Calculated properties

compound, symmetry, system, method, remark, result
Si, -, "Au–Bi defect pair (Au(Si)–Bi(Si)), charge -1, spin 1/2, about C1 symmetry, nucleus: Bi with 3 Si at 2.62 Å and 1 Au at 2.78 Å, part of the defect, 3.81 Å from the atom with the most spin", PBEsol on HSE06 geometries, -, net spin on the atom (in its Voronoi cell) 0.009 electrons
monoclinic HfO2, No. 14, "Sc–Sc defect pair (Sc(Hf)–Sc(Hf)), charge -1, spin 1/2, about C1 symmetry, nucleus: Sc with 7 O at 2.06 to 2.26 Å, part of the defect, 2.14 Å from the atom with the most spin", r²SCAN on HSE06 geometries, this charge is never the stable one, net spin on the atom (in its Voronoi cell) -0.013 electrons
4H-CSi, No. 186, "Mg–O defect pair (Mg(Si)–O(i)), 4H polytype, charge -1, spin 1/2, on the quasi-cubic site of Si, about Cs symmetry, nucleus: Si with 4 C at 1.85 to 1.89 Å, 4.46 Å from the atom with the most spin, mean of 2 alike", r²SCAN on HSE06 geometries, -, net spin on the atom (in its Voronoi cell) 0.008 electrons
monoclinic O2Zr, No. 14, "Cl–Ga defect pair (Cl(O)–Ga(Zr)), charge -1, spin 1/2, on the O site with 3 Zr at a mean 2.09 Å, about C1 symmetry, nucleus: Ga with 5 O at 1.90 to 2.11 Å and 1 Cl at 2.34 Å, part of the defect, 4.63 Å from the atom with the most spin", DD-PBE0 on HSE06 geometries, this charge is never the stable one, net spin on the atom (in its Voronoi cell) 0.000 electrons
beta-N4Si3, -, "Ag on the Si site, charge -1, spin 1, about Cs symmetry, nucleus: N with 2 Si at 1.67 to 1.68 Å and 1 Ag at 2.08 Å, 2.08 Å from the atom with the most spin", r²SCAN on HSE06 geometries, -, net spin on the atom (in its Voronoi cell) 0.367 electrons
HfZrO4, Pc, "La on Zr's site next to Y on Hf's site, polar orthorhombic phase, Hf and Zr in alternate (001) planes, charge -1, spin 1/2, about C1 symmetry, nucleus: Zr with 7 O at 2.03 to 2.31 Å, 2.13 Å from the atom with the most spin", PBEsol on HSE06 geometries, this charge is never the stable one, net spin on the atom (in its Voronoi cell) -0.009 electrons
β-Ga2O3, No. 12, "K on the Ga site, charge +1, spin 3/2, on the Ga site with 4 O at a mean 1.84 Å, about C1 symmetry, nucleus: K with 6 O at 2.22 to 3.22 Å, part of the defect, 2.22 Å from the atom with the most spin", HSE06 hybrid DFT, "a lower, rearranged state exists", net spin on the atom (in its Voronoi cell) 0.049 electrons; net s spin on the atom (in its PAW sphere) 0.003 electrons; net p spin on the atom (in its PAW sphere) 0.027 electrons; net d spin on the atom (in its PAW sphere) 0.008 electrons
AlN, -, "Ca–S defect pair (Ca(Al)–S(N)), charge +1, spin 1/2, about Cs symmetry, nucleus: Al with 4 N at 1.86 to 1.90 Å, 1.9 Å from the atom with the most spin, mean of 2 alike", DD-PBE0 on HSE06 geometries, -, net spin on the atom (in its Voronoi cell) -0.005 electrons
zinc-blende GaP, F-43m, "Ta on Ga's site, charge 0, spin 1, about Td symmetry, nucleus: P with 3 Ga at 2.37 Å and 1 Ta at 2.42 Å, 2.42 Å from the atom with the most spin, mean of 4 alike", r²SCAN on HSE06 geometries, -, net spin on the atom (in its Voronoi cell) 0.044 electrons
zinc-blende Si0.5Ge0.5, -, "Pt on the Si site, an ordered alloy, charge +1, spin 1/2, about C3v symmetry, nucleus: Ge with 3 Si at 2.39 to 2.40 Å and 1 Pt at 2.42 Å, 2.42 Å from the atom with the most spin", HSE06 hybrid DFT, sensitive to the k-mesh, net spin on the atom (in its Voronoi cell) 0.214 electrons; net s spin on the atom (in its PAW sphere) 0.014 electrons; net p spin on the atom (in its PAW sphere) 0.113 electrons; net d spin on the atom (in its PAW sphere) -0.001 electrons
theta-Al2O3, -, "Mg–Si defect pair (Mg(Al)–Si(Al)), charge -1, spin 1/2, on the Al site with 4 O at a mean 1.77 Å and the Al site with 6 O at a mean 1.93 Å, about C1 symmetry, nucleus: Si with 4 O at 1.68 to 1.77 Å, part of the defect and with the most spin", HSE06 hybrid DFT, this charge is never the stable one, net spin on the atom (in its Voronoi cell) 0.377 electrons; net s spin on the atom (in its PAW sphere) 0.070 electrons; net p spin on the atom (in its PAW sphere) 0.091 electrons; net d spin on the atom (in its PAW sphere) 0.033 electrons
cubic Y2O3, Ia-3, "Si on Y's site next to interstitial H, charge +1, spin 1/2, on the Y site with 6 O at a mean 2.28 Å, about C1 symmetry, nucleus: Si with 3 O at 1.66 to 1.67 Å, part of the defect and with the most spin", HSE06 hybrid DFT, this charge is never the stable one, net spin on the atom (in its Voronoi cell) 0.374 electrons; net s spin on the atom (in its PAW sphere) 0.094 electrons; net p spin on the atom (in its PAW sphere) 0.134 electrons; net d spin on the atom (in its PAW sphere) 0.025 electrons